Crystal & Symmetry & Case & Functional & Remark & Largest atomic magnetic moment calculated with the PBEsol functional [Bohr magnetons] \\
\hline
Tb2FeSi2 & C2/m & compare: elements & GGA-PBEsol & 4f moments left out & 0.00 \\